Q: What does HSE06 give for Ag<sub>2</sub>TeO<sub>5</sub> in Cc?
A: The theoretical E<sub>g</sub>^dir is 1.29 eV, the bandgap calculated with spin–orbit coupling (SOC) is 1.26 eV and the theoretical direct band gap with SOC is 1.29 eV.

Task: estimate the HSE06 result for TmTaO<sub>4</sub> in P2/c (remark: 4f levels left out).
Answer: theoretical E<sub>g</sub>^dir 6.12 eV, bandgap calculated with spin–orbit coupling (SOC) 5.66 eV and theoretical direct band gap with SOC 6.02 eV

Task: estimate the HSE06 result for Rb<sub>2</sub>Zn<sub>3</sub>F<sub>8</sub> in C2/m.
Answer: theoretical E<sub>g</sub>^dir 6.76 eV and bandgap calculated with spin–orbit coupling (SOC) 6.54 eV

Q: What does HSE06 give for Rb<sub>3</sub>LiCr<sub>2</sub>O<sub>8</sub> in P-3m1?
A: The theoretical E<sub>g</sub>^dir is 4.47 eV and the bandgap calculated with spin–orbit coupling (SOC) is 4.47 eV.